Simulation summary

Q: What does r2SCAN meta-GGA give for La2In3Ge3 (Cm) (no spin)?
A: The formation energy from the elements is -0.51 eV/atom.